First-principles data

Within DD-r²SCAN, nickel at the yttrium position in bixbyite Y₂O₃ (6-fold O-coordinated Y site, mean distance 2.28 Å, total magnetic moment 1 μB for q = -2 and 0 μB for q = -3, metastable configuration for q = -2) (remark: it has rearranged away from the named sites; a lower electronic state was found; such values missed their lab check) is found to have a relaxation energy (charge -2, from the geometry of charge -3) of 1.19 eV, a Huang Rhys factor (charge -2, from the geometry of charge -3) of 48, an effective phonon energy (charge -2, along the -2/-3 configuration coordinate) of 20 meV, a relaxation energy (charge -3, from the geometry of charge -2) of 1.39 eV, a Huang Rhys factor (charge -3, from the geometry of charge -2) of 44 and an effective phonon energy (charge -3, along the -2/-3 configuration coordinate) of 28 meV.
Within DFT (r2SCAN), the germanium–platinum complex (Ge_Si–Pt_Si) in c-Si (spin state with total moment 1 μB for defect charge +1 and 0 μB for defect charge 0) (remark: the spin is unsure; the pair isn't bound at some charges; such values missed their lab check) is found to have a relaxation energy (charge +1, from the geometry of charge 0) of 0.12 eV, a Huang Rhys factor (charge +1, from the geometry of charge 0) of 12, an effective phonon energy (charge +1, along the +1/0 configuration coordinate) of 10 meV, a relaxation energy (charge 0, from the geometry of charge +1) of 0.14 eV, a Huang Rhys factor (charge 0, from the geometry of charge +1) of 8.7 and an effective phonon energy (charge 0, along the +1/0 configuration coordinate) of 16 meV.
Cobalt at the lanthanum position in hexagonal La₂O₃ (net spin moment: 3 μB for charge -1, 2 μB for charge -2, metastable defect configuration for charge -2) was studied in hybrid DFT (HSE06) (remark: it has rearranged away from the named sites; from an extrapolated curve; such values missed their lab check), where its relaxation energy (charge -2, from the geometry of charge -1) equals 1.44 eV.
Within DD-r²SCAN, the phosphorus–vacancy complex (P_Ge–V_Si) in zincblende Si₀.₅Ge₀.₅ (atomically ordered alloy, net magnetization 2 μB/cell (q = -1), 1 μB/cell (q = -2)) (remark: the spin is unsure; such values missed their lab check) is found to have a relaxation energy (charge -1, from the geometry of charge -2) of 0.16 eV, a Huang Rhys factor (charge -1, from the geometry of charge -2) of 11, an effective phonon energy (charge -1, along the -1/-2 configuration coordinate) of 14 meV, a relaxation energy (charge -2, from the geometry of charge -1) of 0.15 eV, a Huang Rhys factor (charge -2, from the geometry of charge -1) of 11 and an effective phonon energy (charge -2, along the -1/-2 configuration coordinate) of 14 meV.
The carbon–hydrogen complex (Cᵢ–Hᵢ) in 4H-SiC (net spin moment: 1 μB for charge 0, 0 μB for charge -1, metastable defect configuration for charge -1) was studied in DFT (r2SCAN) (remark: such values missed their lab check), where its relaxation energy (charge 0, from the geometry of charge -1) equals 0.32 eV, its Huang Rhys factor (charge 0, from the geometry of charge -1) equals 3.7, its effective phonon energy (charge 0, along the 0/-1 configuration coordinate) equals 76 meV, its relaxation energy (charge -1, from the geometry of charge 0) equals 0.29 eV, its Huang Rhys factor (charge -1, from the geometry of charge 0) equals 3.5 and its effective phonon energy (charge -1, along the 0/-1 configuration coordinate) equals 74 meV.
Within DFT (r2SCAN), the vacancy–hydrogen complex (V_O–Hᵢ) in ordered Hf₀.₅Zr₀.₅O₂ (space group Pc) (O position, neighbour shell 2 Hf + 2 Zr averaging 2.19 Å, spin moment 0 μB at q = -1, 1 μB at q = -2, metastable at q = -2) (remark: one charge would lose its carrier to a band; from an extrapolated curve; such values missed their lab check) is found to have a relaxation energy (charge -2, from the geometry of charge -1) of 0.54 eV and a Huang Rhys factor (charge -2, from the geometry of charge -1) of 15.
The carbon–vacancy complex (C_Al–V_O) in α-Al₂O₃ (space group R3̄c) (spin state with total moment 2 μB for defect charge -1 and 1 μB for defect charge -2) was studied in DD-r²SCAN (remark: the same atoms are lower as another defect; it has rearranged away from the named sites; such values missed their lab check), where its relaxation energy (charge -1, from the geometry of charge -2) equals 1.90 eV, its Huang Rhys factor (charge -1, from the geometry of charge -2) equals 24, its effective phonon energy (charge -1, along the -1/-2 configuration coordinate) equals 74 meV, its relaxation energy (charge -2, from the geometry of charge -1) equals 1.92 eV, its Huang Rhys factor (charge -2, from the geometry of charge -1) equals 25 and its effective phonon energy (charge -2, along the -1/-2 configuration coordinate) equals 72 meV.
S on O's site next to a vacancy of O in beta-Ga2O3 (space group C2/m) (on the O site with 3 Ga neighbours at a mean 1.91 Å and the O site with 3 Ga neighbours at a mean 1.91 Å, net spin 1 μB at charge +1 and 0 μB at charge 0, in a metastable form at charge 0) was studied in hybrid DFT (HSE06) (remark: one charge is never the lowest (negative U); such values missed their lab check), where its relaxation energy (charge +1, from the geometry of charge 0) equals 1.64 eV, its Huang Rhys factor (charge +1, from the geometry of charge 0) equals 60, its effective phonon energy (charge +1, along the +1/0 configuration coordinate) equals 24 meV, its relaxation energy (charge 0, from the geometry of charge +1) equals 1.21 eV, its Huang Rhys factor (charge 0, from the geometry of charge +1) equals 44 and its effective phonon energy (charge 0, along the +1/0 configuration coordinate) equals 23 meV.
The phosphorus–antimony complex (P_Ge–Sb_Ge) in diamond-cubic Ge (space group Fd3̄m) (spin state with total moment 1 μB for defect charge +1 and 0 μB for defect charge 0) was studied in HISS (remark: one charge is never the lowest (negative U); it has rearranged away from the named sites; the pair isn't bound at some charges; from an extrapolated curve; such values missed their lab check), where its relaxation energy (charge 0, from the geometry of charge +1) equals 0.48 eV.
Within DD-r²SCAN, Be on Ga's site next to Ca on Ga's site in wurtzite GaN (space group P63mc) (net spin 0 μB at charge 0 and 1 μB at charge -1) (remark: from an extrapolated curve; such values missed their lab check) is found to have a relaxation energy (charge 0, from the geometry of charge -1) of 1.43 eV and a relaxation energy (charge -1, from the geometry of charge 0) of 3.70 eV.
Palladium at the gallium position in CuAu-I ordered In₀.₅Ga₀.₅As (space group P4̄m2) (spin state with total moment 0 μB for defect charge +1 and 1 μB for defect charge 0) was studied in HISS (remark: such values missed their lab check), where its relaxation energy (charge +1, from the geometry of charge 0) equals 0.06 eV, its Huang Rhys factor (charge +1, from the geometry of charge 0) equals 3.7, its effective phonon energy (charge +1, along the +1/0 configuration coordinate) equals 14 meV, its relaxation energy (charge 0, from the geometry of charge +1) equals 0.07 eV, its Huang Rhys factor (charge 0, from the geometry of charge +1) equals 4.0 and its effective phonon energy (charge 0, along the +1/0 configuration coordinate) equals 15 meV.
Within DD-r²SCAN, a native nitrogen interstitial in 2H-AlN (spin state with total moment 1 μB for defect charge 0 and 0 μB for defect charge -1) (remark: such values missed their lab check) is found to have a relaxation energy (charge 0, from the geometry of charge -1) of 1.37 eV, a Huang Rhys factor (charge 0, from the geometry of charge -1) of 31, an effective phonon energy (charge 0, along the 0/-1 configuration coordinate) of 40 meV, a relaxation energy (charge -1, from the geometry of charge 0) of 1.33 eV, a Huang Rhys factor (charge -1, from the geometry of charge 0) of 20 and an effective phonon energy (charge -1, along the 0/-1 configuration coordinate) of 63 meV.
Within HISS, titanium at the zinc position in zincblende ZnS (spin state with total moment 1 μB for defect charge +1 and 2 μB for defect charge 0) (remark: such values missed their lab check) is found to have a relaxation energy (charge +1, from the geometry of charge 0) of 0.45 eV, a Huang Rhys factor (charge +1, from the geometry of charge 0) of 13, an effective phonon energy (charge +1, along the +1/0 configuration coordinate) of 32 meV, a relaxation energy (charge 0, from the geometry of charge +1) of 0.44 eV, a Huang Rhys factor (charge 0, from the geometry of charge +1) of 13 and an effective phonon energy (charge 0, along the +1/0 configuration coordinate) of 32 meV.
Within hybrid DFT (HSE06), Tc on Zn's site in wurtzite ZnO (space group P63mc) (net spin 2 μB at charge +3 and 1 μB at charge +2) (remark: the spin is unsure; such values missed their lab check) is found to have a relaxation energy (charge +3, from the geometry of charge +2) of 0.84 eV, a Huang Rhys factor (charge +3, from the geometry of charge +2) of 20, an effective phonon energy (charge +3, along the +3/+2 configuration coordinate) of 36 meV, a relaxation energy (charge +2, from the geometry of charge +3) of 0.87 eV, a Huang Rhys factor (charge +2, from the geometry of charge +3) of 21 and an effective phonon energy (charge +2, along the +3/+2 configuration coordinate) of 36 meV.
Within hybrid DFT (HSE06), the zirconium–zirconium complex (Zr_Si–Zr_Si) in alpha-quartz SiO₂ (space group P3₂21) (spin state with total moment 1 μB for defect charge +1 and 0 μB for defect charge 0) (remark: it has rearranged away from the named sites; the pair isn't bound at some charges; from an extrapolated curve; such values missed their lab check) is found to have a relaxation energy (charge +1, from the geometry of charge 0) of 1.75 eV.
Copper at the titanium position in anatase TiO₂ (spin state with total moment 4 μB for defect charge +1 and 3 μB for defect charge 0) was studied in HISS (remark: the same atoms are lower as another defect; such values missed their lab check), where its relaxation energy (charge +1, from the geometry of charge 0) equals 1.37 eV, its Huang Rhys factor (charge +1, from the geometry of charge 0) equals 32, its effective phonon energy (charge +1, along the +1/0 configuration coordinate) equals 38 meV, its relaxation energy (charge 0, from the geometry of charge +1) equals 1.19 eV, its Huang Rhys factor (charge 0, from the geometry of charge +1) equals 26 and its effective phonon energy (charge 0, along the +1/0 configuration coordinate) equals 40 meV.